Calculated properties

* Mg2CdO3 (magnesium cadmium oxide) in P4/nmm, #129, keeping the Mg2ZnO3 lattice: GGA-PBEsol calculated direct band gap 2.182 eV
* IrSiGe in Pmn21, #31: GGA-PBEsol K_0 164 GPa